Computed values

Q: What does PBEsol give for the (100) surface of NaCuSe (space group P4/nmm) (8.1 Å film)?
A: The mean nearest-neighbour distance is 2.529 Å, the slab thickness between the outermost nuclei is 6.152 Å and the smallest interatomic separation is 2.368 Å.

Task: estimate the PBE result for the (11-20) surface of NiAs-type CrSb (4.0 Å slab).
Answer: mean nearest-neighbour distance 2.704 Å, slab thickness between the outermost nuclei 2.927 Å and smallest interatomic separation 2.704 Å

Task: estimate the PBEsol result for the (001) surface of CoIr2 (space group C2/c) (8.6 Å slab) (remark: doubtful).
Answer: maximum spin magnetic moment on a single atom 1.362 Bohr magnetons

Task: estimate the PBEsol result for the (10-10) surface of wurtzite BeO (9.3 Å slab).
Answer: conduction band minimum below the vacuum level 1.36 eV
As measured, BeO (P63mc) has an electron affinity of 1.5 eV.

Q: What does PBEsol give for the (001) surface of HfTa2C3 (space group Cmcm) (4.5 Å slab)?
A: The mean nearest-neighbour distance is 2.163 Å, the slab thickness between the outermost nuclei is 2.327 Å and the smallest interatomic separation is 2.126 Å.

Q: What does r2SCAN+rVV10 give for the (110) surface of Pb4SSe3 (space group P4/mmm) (12.1 Å slab) (remark: doubtful: the k-points may have missed a band edge, or a crossing of bands)?
A: The conduction band minimum below the vacuum level is 3.26 eV.

Q: What does PBE give for Mg5AlZn2 (space group Amm2) (remark: doubtful: the cell and its end members may not have kept one structure)?
A: The E_mix (ref. Mg5Al3 and Mg5Zn3, both Amm2) is 6.839 meV per atom.

Task: estimate the PBEsol0 result for ScAlO3 (space group R3c).
Answer: calculated energy band gap 7.41 eV

Task: estimate the MACE-MPA-0 (machine-learned potential) result for CsRbTl2Bi4O8 (space group C2).
Answer: V/N 25.9 Å³/atom

Q: What does PBEsol give for RbO3I (space group R3m)?
A: The total (electronic + ionic) dielectric constant is 8.6.

Q: What does r²SCAN give for the (001) surface of GeSiO4 (space group C2) (19.0 Å slab)?
A: The surface formation energy is 1.39 J/m².

Q: What does SCAN give for a nanosheet of TiSn3S7Se?
A: The conduction band minimum below the vacuum level is 6.00 eV.

Q: What does PBE give for the (100) surface of RuPtO4 (space group Cmmm) (12.9 Å slab)?
A: The mean nearest-neighbour distance is 1.965 Å, the slab thickness between the outermost nuclei is 12.22 Å and the smallest interatomic separation is 1.875 Å.

Task: estimate the AM05 result for the (110) surface of tetrataenite (FeNi) (7.0 Å slab).
Answer: electron work function 4.35 eV

Task: estimate the PET-OMAD-S (machine-learned potential) result for Hf2Zr2WC5 (space group R-3m).
Answer: second-order elastic constant C44 197.4 GPa

Q: What does HSE06@PBE give for the (100) surface of HfZrO4 (space group P21) (10.1 Å slab)?
A: The E_vac − E_VBM is 8.24 eV.